Calculated properties

At the r2SCAN+rVV10 level, Br6InK2Na [P21/c, No. 14] shows a V_zz at the K nucleus of -0.66 ×10²¹ V/m², a η of the EFG at K of 0.19, an absolute value of the nuclear quadrupole coupling constant of potassium of 0.964 MHz, a highest nuclear quadrupole resonance frequency of potassium of 0.485 MHz, a V_zz at the Na nucleus of 0.168 ×10²¹ V/m² and a η of the EFG at Na of 0.52.
At the r2SCAN level, CrZn6 [Fm-3m, No. 225] shows a V_zz at the Cr nucleus of -0.38 ×10²¹ V/m², a η of the EFG at Cr of 0.00, an absolute value of the nuclear quadrupole coupling constant of chromium of 1.37 MHz, a highest nuclear quadrupole resonance frequency of chromium of 0.684 MHz, a V_zz at the Zn nucleus of -7.50 ×10²¹ V/m² and a η of the EFG at Zn of 0.48.